{"compound": "CoNi", "space_group": "I41/amd", "system": "(001) surface", "method": "r2SCAN", "work function Φ [eV]": 4.6}